Calculated properties

* TaPt (Amm2): r²SCAN density 18.88 g/cm³, mean distance to the nearest neighbour 2.714 Å, lattice constant a 4.656 Å, lattice constant b 8.297 Å, lattice constant c 5.137 Å, mean distance from the Ta site to its 12 nearest neighbours 2.883 Å
* Mo2N (R-3m): GGA-PBEsol density 9.704 g/cm³, mean distance to the nearest neighbour 2.127 Å, lattice constant a 2.874 Å, lattice constant c 14.78 Å, mean distance from the Mo site to its 3 nearest neighbours 2.127 Å [lab value: Mo2N (fcc, Fm-3m): density = 9.46 g/cm³]
* MgO2S2Zn3 (C2, No. 5): HSE density 4.195 g/cm³, mean distance to the nearest neighbour 2.075 Å, lattice constant a 11.04 Å, lattice constant b 5.024 Å, lattice constant c 5.052 Å, β of the conventional cell 116.6 °
* Ir2Mo (Cmcm, No. 63): r²SCAN density 18.29 g/cm³, mean distance to the nearest neighbour 2.692 Å, lattice constant a 8.289 Å, lattice constant b 4.839 Å, lattice constant c 4.350 Å, mean distance from the Ir site to its 12 nearest neighbours 2.737 Å
* Al2Ga2In3P7 (R3m, No. 160): r²SCAN density 3.958 g/cm³, mean distance to the nearest neighbour 2.401 Å, lattice constant a 3.995 Å, lattice constant c 68.73 Å, mean distance from the P site to its 4 nearest neighbours 2.451 Å
* Hf4N4SO (Cmmm): r²SCAN density 7.311 g/cm³, mean distance to the nearest neighbour 2.104 Å, lattice constant a 5.640 Å, lattice constant b 11.69 Å, lattice constant c 5.635 Å, mean distance from O to its 2 nearest neighbours 2.018 Å
* Hf2Mo3Pt (R-3m): r²SCAN density 13.20 g/cm³, mean distance to the nearest neighbour 2.758 Å, lattice constant a 5.161 Å, lattice constant c 13.75 Å, mean distance from the Mo site to its 6 nearest neighbours 2.631 Å
* O2PrY (R-3m, No. 166): GGA-PBEsol density 5.715 g/cm³, mean distance to the nearest neighbour 2.215 Å, lattice constant a 3.701 Å, lattice constant c 19.24 Å, mean distance from the Pr site to its 6 nearest neighbours 2.379 Å